According to DFT-LDA, TaNbAgS4 (P3m1) (remark: doubtful: it includes the strain energy of another functional's geometry) has a formation enthalpy of -1.06 eV/atom.